formula & system & theory & remark & segregation energy from its most stable site in bulk Mo (negative if bound) [eV] \\
\hline
C interstitial at an asymmetric CSL boundary in bcc Mo, Σ = 17, θ = 61.9°, boundary planes (1 $\bar{5}$ 5)/($\bar{7}$ $\bar{1}$ 1) & stability rank 48 (of 64 sites, from the most stable down) by ML interatomic potential, 0.71 solute atoms per nm² of area & r²SCAN & not checked against measurements & -0.47 \\